Simulation summary

[HSE06 + transition-state theory with a kT/h prefactor] C DB with three Si nearest neighbours near the interface of SiO2/4H-SiC, polar faces, 0.8 Å into the 4H-SiC from interface 2, the C face, (000-1), of 4H-SiC against SiO2, total charge +1, reaction: among the atoms of C-H + H on an anion, a step that breaks C-H and C-H and forms H-H (remark: one path at one site in one model; a more direct path may be much lower; a higher saddle may be missing; this method missed its lab check): log10 kf (kf in s⁻¹, ZPE-corrected) at 125 °C = -23.4, log10 kf (kf in s⁻¹, ZPE-corrected) at 400 °C = -8.3, log10 of the ZPE-corrected reverse rate constant in s⁻¹ at 125 °C = 0.2, log10 of the ZPE-corrected reverse rate constant in s⁻¹ at 400 °C = 5.6
[HISS + transition-state theory with a kT/h prefactor] SiO2 on Si0.75Ge0.25(001) strained to Si, Si dangling bond (backed by two Si and one Ge, a centre of the Pb family) near the interface, 0.9 Å into the Si0.75Ge0.25 from interface 1, total charge 0, reaction: Si-H + H2O → Si-OH + H2 (remark: one path at one site in one model; an end point may not be fully relaxed; the reactants have a lower arrangement; not checked against measurements): log10 kf (kf in s⁻¹, ZPE-corrected) at 125 °C = -5.3, log10 kf (kf in s⁻¹, ZPE-corrected) at 400 °C = 2.4